Computed values

Crystal  Symmetry  System  Method  Remark  Result
Te  Pm3̄m  substitutional selenium impurity (Se_Te), substitution level 1/64  rMS-RPBEl  -  DOS within ~0.4 eV of E_F 0.588 states/eV per atom
Mg₄YAg  Pmma  zinc on the magnesium site (Zn_Mg) (next to 2 Ag, 8 Mg and 2 Y), substitution level 1/16  optPBE-vdW  -  DOS within ~0.4 eV of E_F 0.501 states/eV per atom
Ru₅Rh₇  P2/m  nickel on the rhodium site (Ni_Rh) (next to 5 Rh and 7 Ru), substitution level 1/14  DFT-HSE06  -  DOS within ~0.4 eV of E_F 0.739 states/eV per atom
RuBr3  P63/mcm  neutral Cu interstitial, 24-atom cell  DFT-r2SCAN  -  DOS within ~0.4 eV of E_F 0.623 states/eV per atom
parkerite-type Rh₃Bi₂Se₂  -  phosphorus on the selenium site (P_Se), doped with 25% phosphorus  BLYP  -  DOS within ~0.4 eV of E_F 0.498 states/eV per atom
MoNi₃  P6₃/mmc  -  DFT-HSE06  -  DOS within ~0.4 eV of E_F 0.701 states/eV per atom
RuNiSi  P3m1  platinum on the ruthenium site (Pt_Ru) (next to 5 Ni, 3 Ru and 6 Si), doped with 25% platinum  DFT-r2SCAN  -  DOS within ~0.4 eV of E_F 0.530 states/eV per atom
NiAs-type TiS  -  selenium on the sulfur site (Se_S), doped with 6.25% selenium  DFT-HSE06  -  DOS within ~0.4 eV of E_F 0.369 states/eV per atom
LaIrPdAs2  P4/nmm  Pb substituting for As (5-fold site), 1 in 16  DFT-r2SCAN  doubtful: the differences between the cells may be largely numerical noise or rounding  DOS within ~0.4 eV of E_F 0.420 states/eV per atom
FeIr₂Rh  Pmm2  neutral iridium vacancy defect (Vac_Ir) (next to 4 Fe, 6 Ir and 2 Rh), 32-atom supercell  BEEF-vdW  not the ground state  DOS within ~0.4 eV of E_F 1.162 states/eV per atom; spin polarisation near the Fermi level -5.39 %; total spin moment per cell 21.19 μ_B; maximum local spin moment 2.686 μ_B
Pt₇PdGe₂Si₆  Pm  neutral platinum vacancy defect (Vac_Pt) (site 3 of 7), 32-atom supercell  optB88-vdW  -  DOS within ~0.4 eV of E_F 0.255 states/eV per atom
PtCoO2  R-3m  Au substituting for Pt, 1 in 7  r2SCAN-L  doubtful: the average over energy may be far from the value at the Fermi level itself, and can even change the other way  DOS within ~0.4 eV of E_F 0.242 states/eV per atom